crystal, symmetry, system, functional, remark, result, measured
Y2NbVO8, No. 119, -, HSE06+BSE, -, binding energy Eb of the lowest-energy direct exciton 1.587 eV; photon energy of the first optically allowed exciton resonance 3.751 eV; index of refraction at 589 nm (excitons included) 2.074, -
Ta3MoSi2, No. 42, -, DFT-r2SCAN, -, ΔEf -0.5 eV atom⁻¹, -
ZnO, F-43m, -1.2% uniaxial strain along [001], GW (G0W0@r2SCAN), -, calculated Eg (direct) 2.285 eV, "unstrained ZnO (zinc blende, F-43m): band gap = 3.27 eV"
TaNiB4, No. 65, -, DFT-r2SCAN, -, volume 8 Å3/atom, -
MgGeP2, No. 115, -1% strain applied along the [100] axis, DFT-PBEsol, -, energy difference ΔE with respect to the unstrained lattice 0.736 meV atom⁻¹; applied uniaxial stress (σ > 0 for tension) -1.077 GPa, -
Pb4SiGe3, P3m1, on the lattice of Sn4SiGe3, DFT-PBEsol, without LO-TO splitting, ω_max(Γ) 366 cm^-1, -
YZr2Au, No. 99, -, DFT-PBEsol, -, directionally averaged resistivity–mean free path product 13.10 10⁻¹⁶ Ω m²; basal-plane ρλ 11.83 10⁻¹⁶ Ω m²; ρλ product along [001] 16.69 10⁻¹⁶ Ω m²; ν_VRH 0.311; aggregate compressional wave velocity VP 3.978 km s⁻¹; transverse sound velocity vt of the polycrystalline aggregate 2.083 km s⁻¹, -
GeSi2, Imma, -, DFT-PBEsol, without LO-TO splitting, ω_max(Γ) 495 cm^-1, -
BaSrAu4, P6/mmm, -, DFT-r2SCAN, -, volume 27 Å3/atom, -
MgIr2In, No. 123, -, DFT-PBEsol, -, ΔEf -0.2 eV atom⁻¹, -
1T-MnSe2, P-3m1, +1.5% biaxial strain in the (0001) plane, r2SCAN+rVV10, -, lowest q = 0 optical phonon frequency ν_opt (minus sign if imaginary) 137.8 cm^-1, -
ordered Ga0.5Al1.5NP, No. 156, "+4.5% equibiaxial strain in (0001), other strain components zero", WC, -, energy difference ΔE with respect to the unstrained lattice 44.73 meV atom⁻¹; mean in-plane stress (negative in compression) 9.544 GPa, -